According to LDA, vacancy-compensated P42/nmc ZrO₂ with 12.5 cation% Y and 3.12% of the O sites empty (dopants filling adjacent cation layers in sequence, layer normal along c of the polar phase) (unstrained Zr₂₈Y₄O₆₂ supercell) (remark: not checked against measurements) has a calculated band gap (counting any defect levels) of 3.94 eV. According to r2SCAN+rVV10, Ti/C co-substituted B1-AlN (Ti on 4.17% of cation sites, C on 4.17% of anion sites) (fully relaxed, single Al₄₆Ti₂C₂N₄₆ SQS) (remark: the same calculation in HSE06 missed its lab check) has a calculated band gap (counting any defect levels) of 2.34 eV. At the HSE06 on r2SCAN+rVV10 geometries level, polar orthorhombic (Pca21) Hf0.5Zr0.5O2 with Ce on 6.25% of the cation sites (clamped to the polar phase's (001) plane at +2% biaxial strain, in its own lowest orientation, one quasi-random Hf15Zr15Ce2O64 cell) (remark: not checked against measurements) shows a calculated band gap (counting any defect levels) of 3.92 eV. At the HSE06 on r2SCAN+rVV10 geometries level, wz-AlN:In (16.7 at.% of cations) with In in unbroken [0001] columns (unstressed, Al₄₀In₈N₄₈ simulation cell, polarization switching of 48 f.u. along the lowest unconstrained path identified) shows a calculated band gap (at the transition state) of 4.03 eV. At the HSE06 on r2SCAN+rVV10 geometries level, polar orthorhombic (Pca21) Hf₀.₅Zr₀.₅O₂ with Sm on 6.25% of the cation sites and compensating vacancies on 1.56% of the O sites (fully relaxed, single Hf₁₅Zr₁₅Sm₂O₆₃ SQS) (remark: not checked against measurements; 4f levels left out) shows a calculated band gap (counting any defect levels) of 4.87 eV. According to HSE06 on r2SCAN+rVV10 geometries, perovskite BaTiO3 ((001) film at 0% biaxial strain, space group R3m) (remark: not checked against measurements) has a calculated band gap of 3.86 eV. According to HSE06 on r2SCAN+rVV10 geometries, polar orthorhombic (Pca21) Hf₀.₅Zr₀.₅O₂ with Co on 9.38% of the cation sites and compensating vacancies on 4.69% of the O sites (fully relaxed, single Zr₁₅Hf₁₄Co₃O₆₁ SQS) (remark: not checked against measurements) has a calculated band gap (counting any defect levels) of 3.77 eV. According to HSE06 on r2SCAN+rVV10 geometries, GaN, layered hexagonal, buckling suppressed by constraint, cation-site dopants Zn (16.7%) and Nb (8.33%) (fully relaxed, single Ga₃₆Zn₈Nb₄N₄₈ SQS) (remark: this method missed its lab check) has a calculated band gap (counting any defect levels) of 1.93 eV. At the HSE06 level, magnesium- and tin-codoped wurtzite GaN, with 25% and 25% of cation sites occupied, respectively (fully relaxed, single Ga₂₄Mg₁₂Sn₁₂N₄₈ SQS) (remark: this method missed its lab check) shows a calculated band gap (counting any defect levels) of 1.68 eV. According to HSE06 on r2SCAN+rVV10 geometries, polar orthorhombic (Pca21) ZrO₂ with Ba on 3.12% of the cation sites and compensating vacancies on 1.56% of the O sites ((111) layer under equibiaxial strain of -2%, one Zr₃₁BaO₆₃ special quasi-random cell, domain-wall-free switching through Pbcm with oxygen displaced across the cation layers) has a calculated band gap (at the transition state) of 5.02 eV. At the r2SCAN+rVV10 level, halite-structured GaN with a cation-site Zn occupancy of 6.25% and compensating nitrogen vacancies making up 2.08% of the N sublattice (fully relaxed, single Ga₄₅Zn₃N₄₇ SQS) (remark: the same calculation in HSE06 missed its lab check) shows a calculated band gap (counting any defect levels) of 0.85 eV. According to HSE06 on r2SCAN+rVV10 geometries, polar orthorhombic (Pca21) HfO₂ with Gd on 12.5% of the cation sites and compensating vacancies on 3.12% of the O sites ((001) film, +2% epitaxial strain, one Hf₂₈Gd₄O₆₂ SQS supercell) (remark: not checked against measurements; 4f levels left out) has a calculated band gap (counting any defect levels) of 5.36 eV. According to PBEsol, the tetragonal P42/nmc phase of ZrO₂ with 3.12% of the O sublattice left vacant without charge compensation (in-plane lattice fixed to that of the (001)-oriented polar phase under 0% biaxial strain, own lowest-energy orientation, Zr₃₂O₆₂ supercell) (remark: not checked against measurements) has a calculated band gap (counting any defect levels) of 1.04 eV. According to HSE06 on r2SCAN+rVV10 geometries, TiO₂ in the rutile structure with Sc on 2 of the Ti sites and 1 O site left vacant in 8 formula units (lowest arrangement found, (110) film clamped to the lattice of IrO2, space group Imm2) (remark: not checked against measurements; for one orientation of the dopants) has a calculated band gap of 4.12 eV. According to r2SCAN+rVV10, Sc-substituted GaN in the rocksalt structure (Sc cation-site fraction 20.8%) (fully relaxed, single Ga₃₈Sc₁₀N₄₈ SQS) (remark: the same calculation in HSE06 missed its lab check) has a calculated band gap (counting any defect levels) of 1.98 eV. According to r2SCAN, tetragonal (P42/nmc) Hf0.5Zr0.5O2 with Al on 6.25% of the cation sites and compensating vacancies on 1.56% of the O sites (clamped to the polar phase's (111) plane at -2% biaxial strain, in its own lowest orientation, one quasi-random Hf15Zr15Al2O63 cell) (remark: not checked against measurements; the tetragonal cell is distorted, and is tetragonal only on average) has a calculated band gap (counting any defect levels) of 4.47 eV. At the r2SCAN level, Al₀.₇₅Sc₀.₂₅N (wurtzite), B content 8.33% of cation sites ((0001) film, -1% epitaxial strain, one Al₃₂Sc₁₂B₄N₄₈ SQS supercell) (remark: the same calculation in HSE06 missed its lab check) shows a calculated band gap (counting any defect levels) of 2.67 eV. At the HSE06 on r2SCAN+rVV10 geometries level, Yb-doped zinc-blende GaN (33.3% of cations replaced) (fully relaxed, single Ga₃₂Yb₁₆N₄₈ SQS) (remark: this method missed its lab check; 4f levels left out) shows a calculated band gap (counting any defect levels) of 3.12 eV. At the HSE06 on r2SCAN+rVV10 geometries level, the (21-30)-plane 180° domain wall of wz-CdSe (kinked IDB*, kink spacing 2½ cells, migrating by kink motion, -3% biaxial strain perpendicular to the polar axis) (remark: not checked against measurements; small changes of the gap are unreliable) shows a calculated band gap (of a single domain, on the supercell's k-mesh) of 1.45 eV, a calculated band gap (with the walls, on the supercell's k-mesh) of 1.50 eV, a VBM shift relative to a single domain of 0.00 eV and an E_c − E_c(single domain) of 0.05 eV. At the HSE06 on r2SCAN+rVV10 geometries level, O-deficient antipolar orthorhombic (Pbca) Hf₀.₂₅Zr₀.₇₅O₂ with 3.12% of the O sites vacant, uncompensated (fully relaxed, single Zr₂₄Hf₈O₆₂ SQS) (remark: not checked against measurements) shows a calculated band gap (counting any defect levels) of 2.25 eV. According to HSE06, tetragonal (P42/nmc) ZrO₂ co-doped with 3.12 at.% Ga and 3.12 at.% Ta (cation basis) (fully relaxed, single Zr₃₀GaTaO₆₄ SQS) (remark: not checked against measurements) has a calculated band gap (counting any defect levels) of 5.64 eV. According to HSE06 on r2SCAN+rVV10 geometries, Hf₀.₅Zr₀.₅O₂ doped with 12.5% Nb (cation-site basis) in the polar orthorhombic Pca2_1 phase, with 3.12% cation vacancies (cation-site basis) as charge compensation (fully relaxed, one Zr₁₄Hf₁₃Nb₄O₆₄ SQS, uniform shift-across (SA) switching path through Pbcm, O passing through the cation planes) has a calculated band gap (at the transition state) of 4.54 eV. At the HSE06 on r2SCAN+rVV10 geometries level, tetragonal (P42/nmc) ZrO₂:La with La at a cation-site fraction of 6.25% and compensating V_O at an O-site fraction of 1.56% (epitaxially strained to the (111) plane of the polar phase at -2% biaxial strain, in its own lowest-energy orientation, single Zr₃₀La₂O₆₃ SQS) (remark: not checked against measurements) shows a calculated band gap (counting any defect levels) of 5.52 eV. According to HSE06 on r2SCAN+rVV10 geometries, Zr-substituted anatase TiO₂ (5 Zr on Ti sites per 8 formula units) (one special quasirandom structure, stress-free, space group P2) (remark: not checked against measurements) has a calculated band gap of 4.44 eV.